Computed values

Q: What does HISS give for a Ga dangling bond (backed by three N) with Si in place of the Ga near the interface of SiO2 on GaN(1-100) (0.6 Å into the GaN from interface 1) (remark: one site in one model; the same calculation in HSE06 missed its lab check)?
A: The Et − Ev (+2/+1), GaN is 1.89 eV and the Et − Ev (+1/0), GaN is 3.32 eV.